| compound | space group | system | method | remark | mean electron mass [m_e] |
|---|---|---|---|---|---|
| Mg<sub>2</sub>SSe | #123 | -1.5% uniaxial deformation along [110] | PBE | - | 0.31 |
| Li2NbVF6 | R3 | +1.12% shear strain between [0001] and [11-20] | LDA | doubtful | 2.37 |
| Ba2LiScO4 | P4/mmm | - | RPBE | - | 0.54 |
| Li<sub>2</sub>GeTeO<sub>6</sub> | #146 | under biaxial strain of +1% in the (0001) plane | PBE+D3(BJ) | - | 0.54 |
| KInTe<sub>2</sub> | #140 | - | PBEsol | - | 0.29 |
| Sn<sub>3</sub>Si<sub>3</sub>N<sub>8</sub> | #6 | - | revTPSS | - | 0.28 |
| AlGe2TaO6 | P4/mmm | - | PBE | - | 0.24 |
| YGa<sub>2</sub>N<sub>3</sub> | #156 | - | PBE | - | 0.18 |
| BaTiS<sub>3</sub> | #156 | - | PW91 | - | 0.85 |
| BaSrZr<sub>2</sub>O<sub>6</sub> | #123 | +5.4% shear, axes [100] and [001] | r²SCAN+rVV10 | - | 0.50 |
| PbCd<sub>5</sub>S<sub>2</sub>Se<sub>4</sub> | #8 | - | r²SCAN+rVV10 | - | 0.23 |
| ScGe2SbTe5 | P3m1 | - | LDA | doubtful | 0.26 |